DFT results

Compound	Space group	System	Functional	Remark	Result
BaFeSn<sub>2</sub>O<sub>6</sub>	P4/mmm, No. 123	-	DFT-PBE	-	net magnetization 0.40 μ_B/atom
Tl<sub>2</sub>InGaSe<sub>4</sub>	I-42m, No. 121	-	DFT-PBEsol	-	minimum optical phonon frequency ω<sub>min</sub> at the Γ point (imaginary modes negative) 19.62 cm^-1
NbSn<sub>3</sub>S<sub>8</sub>	-	2D form	DFT-PBE	-	density of states within about 0.2 eV of the Fermi energy 0.363 states/eV per atom
ordered InP<sub>0.5</sub>As<sub>0.5</sub>	P3m1, No. 156	-1% uniaxial strain along [0001]	DFT-PBEsol	-	elastic strain energy 0.872 meV atom⁻¹; σ (uniaxial, tension positive) -1.036 GPa
MnWC<sub>2</sub>	Amm2, No. 38	-	DFT-PBE	-	density of states within about 0.2 eV of the Fermi energy 0.439 states/eV per atom; ⟨v<sub>F</sub>⟩ 3.889 10⁵ m/s
PbI<sub>2</sub>	-	2D form	PBE0@PBE	-	ionization potential (IP) 7.14 eV
MgSiBi<sub>2</sub>	P3m1, No. 156	-	DFT-PBE	doubtful: it includes the strain energy of another functional's geometry	formation enthalpy 0.25 eV/atom
PbNbCSn	R3m	-	vdW-DF-C09	-	density of states within about 0.2 eV of the Fermi energy 0.522 states/eV per atom; ⟨v<sub>F</sub>⟩ 6.394 10⁵ m/s